DFT results

r2SCAN meta-GGA gives Pd2Ag7 in P-62m a V/N of 17 Å3/atom.
r2SCAN meta-GGA gives a neutral Pt monovacancy in Rh2PtIn in P4/mmm (32-atom cell, from the pure elements) a formation energy E_f of 1.9 eV.